First-principles data

When a neutral O interstitial defect (O_i) in YRh3Cu2 (space group No. 191) (36-atom cell) is calculated with r2SCAN+rVV10, the average DOS within approximately ±0.4 eV of the Fermi level is 0.875 states/eV per atom.
We ran r2SCAN meta-GGA on a neutral O vacancy (next to 2 Fe) in Sr3Fe2GaO9 (space group P-3m1) (45-atom cell) and found that its average DOS within approximately ±0.4 eV of the Fermi level is 0.117 states/eV per atom, its degree of spin polarisation around EF is 83.69 %, its total spin magnetic moment of the cell is 23 μ_B and its highest spin magnetic moment among all atomic sites is 3.165 μ_B.
We ran N12-SX on Pb incorporated on the Ga sublattice (Pb_Ga) in LaGa2 (space group No. 227) (25% Pb) and found that its average DOS within approximately ±0.4 eV of the Fermi level is 0.404 states/eV per atom.
When Ta incorporated on the As sublattice (Ta_As) in Cu3AsS4 (space group No. 215) (1 in 4) is calculated with mBEEF (remark: doubtful: the average over energy may be far from the value at the Fermi level itself, and can even change the other way), the average DOS within approximately ±0.4 eV of the Fermi level is 0.345 states/eV per atom.
When a neutral N interstitial defect (N_i) in Au3In (space group No. 221) (32-atom cell) is calculated with r2SCAN meta-GGA, the average DOS within approximately ±0.4 eV of the Fermi level is 0.322 states/eV per atom.
We ran r2SCAN meta-GGA on Ba2MgAg3Zn4 (space group No. 115) and found that its average DOS within approximately ±0.4 eV of the Fermi level is 0.551 states/eV per atom.
We ran r2SCAN meta-GGA on SrLaVO4 (space group Cmcm) and found that its average DOS within approximately ±0.4 eV of the Fermi level is 0.237 states/eV per atom, its degree of spin polarisation around EF is 98.51 % and its highest spin magnetic moment among all atomic sites is 1.530 μ_B.
When Pt2PdAl (space group No. 127) is calculated with HSE06 hybrid DFT, the average DOS within approximately ±0.4 eV of the Fermi level is 0.434 states/eV per atom.
We ran DFT (PBEsol) on a neutral missing Se atom (v_Se) (4-fold site) in Ti4MnSe8 (space group No. 119) (26-atom cell) and found that its average DOS within approximately ±0.4 eV of the Fermi level is 0.640 states/eV per atom, its degree of spin polarisation around EF is 4.10 %, its total spin magnetic moment of the cell is 10.36 μ_B and its highest spin magnetic moment among all atomic sites is 4.055 μ_B.
We ran r2SCAN meta-GGA on Na incorporated on the Ti sublattice (Na_Ti) in B11 TiAu (1 in 16) and found that its average DOS within approximately ±0.4 eV of the Fermi level is 0.665 states/eV per atom.
We ran r2SCAN meta-GGA on a neutral missing Ru atom (v_Ru) in RuRh2 (space group No. 139) (27-atom cell) and found that its average DOS within approximately ±0.4 eV of the Fermi level is 1.119 states/eV per atom.
We ran HSE06 hybrid DFT on a neutral missing Sn atom (v_Sn) (next to 6 Ag, 2 In and 4 Sn) in Au2Ag7InSn2 (space group No. 38) (36-atom cell) (remark: doubtful) and found that its average DOS within approximately ±0.4 eV of the Fermi level is 0.203 states/eV per atom.
We ran r2SCAN meta-GGA on Sn incorporated on the Sc sublattice (Sn_Sc) in ScTe (space group No. 194) (6.25% Sn) and found that its average DOS within approximately ±0.4 eV of the Fermi level is 0.640 states/eV per atom.
When Zr incorporated on the Mo sublattice (Zr_Mo) in beta-Mn-type Mo3Al2C (1 in 12) is calculated with MS0, the average DOS within approximately ±0.4 eV of the Fermi level is 0.560 states/eV per atom.
When Ti substituting for Pt in PtTe2 (space group P-3m1) (16.7% Ti) is calculated with r2SCAN meta-GGA, the average DOS within approximately ±0.4 eV of the Fermi level is 0.358 states/eV per atom, the degree of spin polarisation around EF is 24.00 %, the total spin magnetic moment of the cell is 0.616 μ_B and the highest spin magnetic moment among all atomic sites is 0.580 μ_B.
We ran DFT (PBEsol) on Zr2CoNi3Si4 (space group No. 115) and found that its average DOS within approximately ±0.4 eV of the Fermi level is 0.481 states/eV per atom, its degree of spin polarisation around EF is 4.45 % and its highest spin magnetic moment among all atomic sites is 0.348 μ_B.